First-principles data

Task: estimate the r2SCAN result for a neutral vacancy on the silver sublattice in ordered Cs<sub>1.5</sub>Rb<sub>0.5</sub>AgBi [Pm, No. 6] (relative to the pure elements, supercell of 32 atoms).
Answer: formation energy 0.82 eV

Task: estimate the SevenNet-0 (machine-learned potential) result for a neutral manganese-on-copper antisite defect (site 1 of 2) in AuCu<sub>6</sub>Mn [P-6m2, No. 187] (relative to the pure elements, supercell of 24 atoms) (remark: not the ground state).
Answer: formation energy 0.46 eV

Q: What does HSE06 give for a neutral tungsten-on-molybdenum antisite defect in MoTaW<sub>2</sub> [Imm2, No. 44] (relative to the pure elements, supercell of 36 atoms) (remark: doubtful: it includes the strain energy of another functional's geometry)?
A: The formation energy is 0.05 eV.

Task: estimate the r2SCAN result for a neutral vacancy on the zinc sublattice (12-fold site) in Cu<sub>2</sub>ScZn<sub>10</sub> [P-1, No. 2] (relative to the pure elements, supercell of 26 atoms).
Answer: formation energy 1.12 eV

Task: estimate the vdW-DF-cx result for a neutral vacancy on the lithium sublattice in BaLi<sub>3</sub>O<sub>12</sub>Ta<sub>4</sub> [Im-3, No. 204] (relative to the pure elements, supercell of 40 atoms) (remark: doubtful: it includes the strain energy of another functional's geometry).
Answer: formation energy 1.96 eV

Task: estimate the PBEsol result for the neutral copper interstitial in S<sub>4</sub>Te<sub>3</sub>Zn<sub>7</sub> [R3m, No. 160] (relative to the pure elements, supercell of 42 atoms).
Answer: formation energy 2.12 eV

Task: estimate the SevenNet-0 (machine-learned potential) result for a neutral vacancy on the carbon sublattice (next to 2 Al, 1 Ti and 3 V) in AlC<sub>4</sub>TiV<sub>2</sub> [P-1, No. 2] (relative to the pure elements, supercell of 32 atoms).
Answer: formation energy -0.88 eV

Task: estimate the BEEF-vdW result for a neutral vacancy on the selenium sublattice (site 3 of 5) in Pt<sub>3</sub>Se<sub>5</sub>Te<sub>3</sub>Zr [P3m1, No. 156] (relative to the pure elements, supercell of 36 atoms) (remark: doubtful: it includes the strain energy of another functional's geometry).
Answer: formation energy 1.43 eV

Q: What does WC give for a neutral vacancy on the aluminum sublattice (site 3 of 3) in Al<sub>3</sub>Ga<sub>3</sub>PSb<sub>5</sub> [Pmm2, No. 25] (relative to the pure elements, supercell of 24 atoms) (remark: doubtful: it includes the strain energy of another functional's geometry)?
A: The formation energy is 2.16 eV.

Task: estimate the r2SCAN result for the neutral hydrogen interstitial in AgAu<sub>2</sub>CuIn<sub>2</sub> [P-4m2, No. 115] (relative to the pure elements, supercell of 24 atoms).
Answer: formation energy 0.89 eV

Q: What does PBEsol give for a neutral tin-on-iodine antisite defect (4-fold site) in HgI<sub>4</sub>SnTl<sub>2</sub> [C2/m, No. 12] (relative to the pure elements, supercell of 24 atoms) (remark: doubtful)?
A: The formation energy is 2.71 eV.

Q: What does r2SCAN+D3(BJ) give for a neutral vacancy on the gallium sublattice (site 1 of 3) in Ca<sub>2</sub>CuGa<sub>4</sub>Pt<sub>3</sub> [P-4m2, No. 115] (relative to the pure elements, supercell of 30 atoms)?
A: The formation energy is 1.80 eV.

Task: estimate the PBEsol result for a neutral Ti-on-Al antisite (11-fold site) in TiIrAl5 [P4/mmm] (28-atom cell, from the pure elements).
Answer: formation energy 0.18 eV

Q: What does PBEsol give for a neutral vacancy on the silver sublattice in Ag<sub>2</sub>Ba<sub>2</sub>Sr [P4/mbm, No. 127] (relative to the pure elements, supercell of 30 atoms)?
A: The formation energy is 0.72 eV.

Q: What does r2SCAN+rVV10 give for a neutral vacancy on the nitrogen sublattice (site 2 of 4) in ordered Ga<sub>1.25</sub>Al<sub>0.75</sub>NP [Pm, No. 6] (relative to the pure elements, supercell of 32 atoms)?
A: The formation energy is 2.81 eV.

Task: estimate the vdW-DF3-opt1 result for a neutral vacancy on the silicon sublattice (site 4 of 5) in GeSi<sub>5</sub> [P6<sub>3</sub>mc, No. 186] (48-site supercell, μ_Ge at the Ge-rich limit) (remark: doubtful: it includes the strain energy of another functional's geometry).
Answer: formation energy 2.70 eV

Task: estimate the WC result for a neutral zirconium self-interstitial in As<sub>4</sub>HfPd<sub>4</sub>TiZr [P1, No. 1] (relative to the pure elements, supercell of 33 atoms) (remark: doubtful: it includes the strain energy of another functional's geometry).
Answer: formation energy -1.92 eV

Q: What does HSE06 give for a neutral Pt-on-Ga antisite in VPtGa [Cmcm] (24-atom cell, from the pure elements) (remark: doubtful: it includes the strain energy of another functional's geometry)?
A: The formation energy is 0.26 eV.

Task: estimate the r2SCAN result for the neutral xenon interstitial in Ag<sub>3</sub>S<sub>8</sub>Ti<sub>3</sub> [R-3m, No. 166] (relative to the pure elements, supercell of 28 atoms).
Answer: formation energy 3.06 eV

Task: estimate the LDA result for a neutral vacancy on the gold sublattice in AuY<sub>2</sub>Zn [P4/mmm, No. 123] (relative to the pure elements, supercell of 32 atoms) (remark: doubtful: it includes the strain energy of another functional's geometry).
Answer: formation energy 2.32 eV

Q: What does r2SCAN give for a neutral iridium-on-bismuth antisite defect in AgBi<sub>2</sub>IrO<sub>8</sub> [P2/m, No. 10] (relative to the pure elements, supercell of 24 atoms)?
A: The formation energy is 0.88 eV.

Q: What does PBEsol give for a neutral copper-on-palladium antisite defect (6-fold site) in CuPd<sub>5</sub>Se<sub>8</sub> [I-4m2, No. 119] (relative to the pure elements, supercell of 28 atoms)?
A: The formation energy is 0.70 eV.

Task: estimate the optB86b-vdW result for a neutral magnesium self-interstitial in MgNiSi [P4/nmm, No. 129] (relative to the pure elements, supercell of 48 atoms) (remark: doubtful: it includes the strain energy of another functional's geometry).
Answer: formation energy 0.98 eV

Task: estimate the PBEsol result for a neutral vacancy on the germanium sublattice (site 2 of 2) in ordered Sn<sub>0.5</sub>Ge<sub>0.2</sub>Si<sub>0.3</sub> [Imm2, No. 44] (relative to the pure elements, supercell of 30 atoms).
Answer: formation energy 1.66 eV

Task: estimate the PET-OMAD-S (machine-learned potential) result for a neutral selenium-on-silver antisite defect (site 3 of 3) in Ag<sub>5</sub>Se<sub>6</sub>Sn [C2/m, No. 12] (relative to the pure elements, supercell of 36 atoms).
Answer: formation energy 0.24 eV

Q: What does LDA give for a neutral barium self-interstitial in AlBaIrO<sub>6</sub> [P312, No. 149] (relative to the pure elements, supercell of 54 atoms) (remark: doubtful: it includes the strain energy of another functional's geometry)?
A: The formation energy is -5.31 eV.

Task: estimate the HSE06 result for a neutral vacancy on the zirconium sublattice in N<sub>3</sub>Y<sub>2</sub>Zr [I4/mmm, No. 139] (relative to the pure elements, supercell of 30 atoms) (remark: doubtful: it includes the strain energy of another functional's geometry).
Answer: formation energy 3.60 eV

Task: estimate the PBEsol result for a neutral Pt vacancy (site 1 of 5) in ScPt12Sn3 [P4/mmm] (32-atom cell, from the pure elements).
Answer: formation energy 2.37 eV

Task: estimate the PBEsol result for a neutral silver-on-copper antisite defect in AgCuGa [P-6m2, No. 187] (relative to the pure elements, supercell of 36 atoms).
Answer: formation energy 0.06 eV

Q: What does optB86b-vdW give for a neutral sulfur-on-selenium antisite defect in K<sub>2</sub>PbSSe [P-1, No. 2] (relative to the pure elements, supercell of 30 atoms) (remark: doubtful: it includes the strain energy of another functional's geometry)?
A: The formation energy is -0.13 eV.

Task: estimate the r2SCAN result for a neutral silicon-on-manganese antisite defect in MnO<sub>7</sub>Si<sub>2</sub>Sr<sub>2</sub> [P-42<sub>1</sub>m, No. 113] (relative to the pure elements, supercell of 48 atoms).
Answer: formation energy 2.86 eV

Task: estimate the PBEsol result for a neutral vacancy on the iridium sublattice in IrPd<sub>3</sub>Sc<sub>2</sub>Si<sub>4</sub> [P-4m2, No. 115] (relative to the pure elements, supercell of 40 atoms).
Answer: formation energy 2.58 eV